DFT results

| compound | case | functional | remark | thermochemical threshold energy at 0 K [eV] |
|---|---|---|---|---|
| the gas-phase dissociative ionization e⁻ + Mo(NtBu)F2 → Mo(NtBu)F + F⁺ + 2 e⁻ | - | ωB97M-V//ωB97X-D3(BJ) | not checked against measurements | 22.80 |
| gas-phase dissociative electron attachment e⁻ + Cu(acac) → Cu⁻ + acac | acac: acetylacetonato | ωB97M-V//ωB97X-D3(BJ) | not checked against measurements | 2.32 |
| gas-phase DEA reaction TeBr(NH2) + e⁻ → Te(NH2)⁻ + Br | - | B2GP-PLYP-D3(BJ)//ωB97X-D3(BJ) | not checked against measurements | 0.74 |
| dissociative ionization of gaseous CH2FBr into CH2F + Br⁺ + 2 e⁻ by electron impact | - | r2SCAN-D4//ωB97X-D3(BJ) | - | 14.66 |
| gas-phase dissociative ionization e⁻ + W(vinyl)Cl5 → W(vinyl)Cl4 + Cl⁺ + 2 e⁻ | - | PBE0-D3(BJ)//ωB97X-D3(BJ) | not checked against measurements | 14.91 |
| the gas-phase ion-pair formation e⁻ + SiH2(NCO) → SiH2⁺ + NCO⁻ + e⁻ | - | CCSD(T)//ωB97X-D3(BJ) | not checked against measurements | 9.49 |
| gas-phase dissociative electron attachment e⁻ + Ta(NtBu)(NH2)2 → Ta(NtBu)(NH2) + NH2⁻ | - | ωB97M-V//ωB97X-D3(BJ) | not checked against measurements | 3.86 |
| dissociative ionization of gaseous Al(NH2) to Al + NH2⁺ + 2 e⁻ by electron impact | - | B2GP-PLYP-D3(BJ)//ωB97X-D3(BJ) | not checked against measurements | 15.41 |
| gas-phase dissociative electron attachment e⁻ + Si2 → Si⁻ + Si | parent molecule: disilicon | r2SCAN-D4//ωB97X-D3(BJ) | not checked against measurements | 1.82 |
| gas-phase ion-pair formation e⁻ + Ru(C4H6)(CO)2 → Ru(CO)2⁻ + 1,3-C4H6⁺ + e⁻ | ligand: butadiene | PBE0-D3(BJ)//ωB97X-D3(BJ) | not checked against measurements | 10.03 |
| gas-phase dissociative ionization e⁻ + SiMe2Br → SiMeBr⁺ + CH3 + 2 e⁻ | - | CCSD(T)//ωB97X-D3(BJ) | not checked against measurements | 10.88 |
| gas-phase dissociative electron attachment e⁻ + SnH3(NHtBu) → SnH3⁻ + NHtBu | - | r2SCAN-D4//ωB97X-D3(BJ) | not checked against measurements | 0.77 |
| the gas-phase ion-pair formation e⁻ + SiI(NMe2)3 → SiI(NMe2)2⁺ + NMe2⁻ + e⁻ | - | r2SCAN-D4//ωB97X-D3(BJ) | not checked against measurements | 9.16 |
| ion-pair production in the gas phase (e + LaCl2Br → LaClBr⁺ + Cl⁻ + e) | - | ωB97M-V//ωB97X-D3(BJ) | not checked against measurements | 7.69 |
| gas-phase dissociative electron attachment e⁻ + InMe(SiH3) → In(SiH3) + CH3⁻ | - | ωB97M-V//ωB97X-D3(BJ) | not checked against measurements | 1.23 |
| gas-phase ion-pair formation e⁻ + dmbd → CH3C(CH2)C(CH2)2⁺ + H⁻ + e⁻ | parent molecule: 2,3-dimethyl-1,3-butadiene | r2SCAN-D4//ωB97X-D3(BJ) | not checked against measurements | 10.87 |
| gas-phase ion-pair formation e⁻ + MoOCl(OiPr) → MoOCl⁻ + OiPr⁺ (rearranged) + e⁻ | - | PBE0-D3(BJ)//ωB97X-D3(BJ) | not checked against measurements; a ground state's spin is unsure | 8.45 |
| gas-phase ion-pair formation e⁻ + HfCpMe2 → HfMe2⁺ + Cp⁻ + e⁻ | - | B2GP-PLYP-D3(BJ)//ωB97X-D3(BJ) | not checked against measurements | 9.07 |
| gas-phase DEA channel ZnCl(OSiH3) + e⁻ → ZnCl⁻ + SiH3O | - | r2SCAN-D4//ωB97X-D3(BJ) | not checked against measurements | 2.13 |
| electron-impact dissociative attachment of TaI4 gas forming TaI3 and I⁻ | - | r2SCAN-D4//ωB97X-D3(BJ) | not checked against measurements; a ground state's spin is unsure | 0.16 |
| the gas-phase dissociative ionization e⁻ + GeH2Br2 → GeHBr2⁺ + H + 2 e⁻ | - | CCSD(T)//ωB97X-D3(BJ) | not checked against measurements | 11.30 |
| electron-impact dissociative attachment of SnH3(SH) gas forming SnH2(SH) and H⁻ | - | r2SCAN-D4//ωB97X-D3(BJ) | not checked against measurements | 2.28 |
| ionizing electron–Rh(CO)(PF3) collision in the gas phase that yields the Rh(PF3) cation, a neutral CO fragment and 2 free electrons | - | CCSD(T)//ωB97X-D3(BJ) | not checked against measurements; a large triples correction | 9.32 |
| dissociative ionization of gaseous RhF2Cl into RhF2 + Cl⁺ + 2 e⁻ by electron impact | - | r2SCAN-D4//ωB97X-D3(BJ) | not checked against measurements | 15.59 |